Computed values

- one adsorbed Pt atom on a (111)-oriented Ir substrate compressed by 3% along both in-plane directions: r2SCAN+rVV10 shortest distance to an Ir atom at the transition state of the lowest-barrier hop 2.50 Å, saddle-point height over the outermost atom of the clean surface, lowest-energy hopping path 2.10 Å, q_Bader(TS), lowest-barrier hop -0.13 e, Hirshfeld spin moment (absolute value) of the diffusing adatom at the top of the lowest hopping barrier 0.00 Bohr magnetons